formula, symmetry, measured, method, remark, formation energy [eV/atom]
potassium nickel chloride (K2NiCl4), P4/mmm, -, r²SCAN, -, -1.62
Ti2Rh6B, Fm-3m, -, PET-MAD-S 1.6 (machine-learned potential), -, -0.74
ordered Pb2TeBr0.5Cl1.5, Cm, -, rVV10, -, -0.91
intermetallic Sc2RuCo3, R-3m, -, HSE, -, -0.43
Ti4AuAsO2, P-6m2, -, r²SCAN, -, -1.59
intermetallic MgIrCuGa, F-43m, -, BLYP, -, -0.33
ordered AlP0.2As0.4Sb0.4, R3m, -, r²SCAN, -, -0.45
Sb3P, P-1, -, r2SCAN-L, doubtful: it includes the strain energy of another functional's geometry, 0.08
half-Heusler ScRhTe, -, -, DFT-LDA, -, -1.14
palladium sodium silver oxide (Pd3NaAg2O6), P2/m, -, SevenNet-0 (machine-learned potential), -, -0.51
B5N2P2As, I-4m2, -, PET-OMat-S (machine-learned potential), -, -0.14
Ag2GaBTe3Se, P1, -, optB88-vdW, doubtful: it includes the strain energy of another functional's geometry, -0.05
calcium aluminum gallium oxide (CaAlGa3O7), P1, -, SevenNet-0 (machine-learned potential), -, -2.37
HgZnSeTe, R3m, -, GGA-PBEsol, -, -0.29
intermetallic TiVAl6, P4/mmm, -, r²SCAN, -, -0.39
ordered InP0.5Sb0.5, Pmn2_1, -, PET-OMAD-S (machine-learned potential), -, -0.10
Sr3La3AlGa2Si3, C2, -, r²SCAN, -, -0.61
intermetallic AuCu5Sn2, I4/mmm, -, MACE-MPA-0 (machine-learned potential), -, 0.03
Ga7NP6, R3m, -, HSE, doubtful: it includes the strain energy of another functional's geometry, -0.40
Bi3SbSe6, Pm, -, DFT-LDA, doubtful: it includes the strain energy of another functional's geometry, -0.32
scandium zinc silicide (Sc2ZnSi2), P4/mbm, -, DFT-LDA, -, -0.75
scandium indium oxide (Sc4In2O), I4/mmm, -, HSE, doubtful: it includes the strain energy of another functional's geometry, -1.22
Cu3AsSe4, P-43m, "Cu3AsSe4 (I-42m): formation enthalpy = -157.2 kJ/mol (298 K, EMF)", HSE, -, -0.22
PtNiCuAl3, P4mm, -, MACE-MPA-0 (machine-learned potential), -, -0.60